First-principles data

| crystal | symmetry | system | theory | result | expt. |
|---|---|---|---|---|---|
| Tl2TiO5 | Pnma | - | HSE06+D3 | calculated Eg (direct) 2.05 eV; calculated band gap including spin-orbit coupling 2.02 eV; theoretical density 8.98 g/cm3; decomposition energy (negative if stable) -15 meV per atom | - |
| Zn4SeS3 | R3m | Li_Zn | derived from HSE06 and from a hydrogen-like model (on r2SCAN's band mass) | depth of the dopant acceptor level from the nearest band edge 0.13 eV | - |
| Ga2AlP3(100) | Cmc2_1 | - | r2SCAN meta-GGA | ionization potential (IP) 5.79 eV | - |
| Ba3Sc8In3S16 | R-3m | - | r2SCAN+rVV10 | ΔEf -1.95 eV per atom | - |
| Hf2OsC | R-3m | - | r2SCAN meta-GGA | V/N 15.2 Å3/atom | - |
| IrPtZn2 | Fm-3m | - | r2SCAN meta-GGA | B0 218 GPa | - |
| YCo2Ga | Fm-3m | - | r2SCAN meta-GGA | V/N 15.4 Å3/atom | - |
| MgBeC | P4/nmm | - | r2SCAN meta-GGA | calculated VBM–CBM gap 1.75 eV | - |
| HgCd2TeSe2 | Cmc2_1 | - | r2SCAN+rVV10 | V/N 30.5 Å3/atom | - |
| YCd2AsSe2 | P-3m1 | neutral Va_Se | r2SCAN+rVV10 | M_tot(with vacancy) − M_tot(pristine) 0.00 μ_B | - |
| Th3GeSi4 | Fdd2 | - | HSE06 hybrid DFT | ΔEf -0.73 eV per atom | - |
| NaCa3IrO6 | R-3c | - | r2SCAN meta-GGA | net spin moment 0.00 μ_B/atom | - |
| PtAlSi(210) | Cmce | - | r2SCAN meta-GGA | surface energy γ 1.54 J/m² | - |
| Mg3(AsO4)2 | P2_1/c | - | r2SCAN meta-GGA | B0 72 GPa | - |
| Cd3TeI4 | I-4m2 | - | HSE06 with spin-orbit coupling | calculated VBM–CBM gap 2.29 eV | - |
| Mg2AlNbO6 | R3 | - | DFT-LDA | net spin moment 0.00 μ_B/atom | - |
| Sr2TeSe | R-3m | - | r2SCAN meta-GGA | net spin moment 0.00 μ_B/atom | - |
| Ni14CuZn5N4 | P4/m | - | r2SCAN meta-GGA | B0 205 GPa | - |
| SrAl2C2 | Pnma | - | r2SCAN meta-GGA | theoretical density 4.05 g/cm3; decomposition energy (negative if stable) 87 meV per atom; cohesive energy of the solid 4.98 eV per atom | - |
| hexagonal BiPO4 | P3_121 | - | r2SCAN meta-GGA | net spin moment 0.00 μ_B/atom | - |
| Ca3N2 | C2/m | - | HSE06 hybrid DFT | calculated VBM–CBM gap 2.07 eV | Ca3N2 (α, anti-bixbyite, Ia-3): band gap 1.55 eV |
| TiTa2C3 | Immm | H_i | r2SCAN meta-GGA | H–host binding energy for a single guest atom -1.62 eV; relaxation volume Ω_rel of an interstitial hydrogen atom 3.0 Å³; Δμ_tot of the cell upon incorporation of a single H atom 0.00 μ_B | - |
| TiWC2 | R-3m | - | r2SCAN meta-GGA | shear modulus 224 GPa; Young's modulus 548 GPa | - |
| Zn2SeS | P-4m2 | - | the study of doping limits (r2SCAN+rVV10, against HSE06's band edges) | Fermi-level limit for hole doping, measured upward from the top of the valence band -0.46 eV; EC − EF at the n-type doping limit 0.03 eV; max(n-type doping limit below CBM, p-type doping limit above VBM) 0.03 eV | - |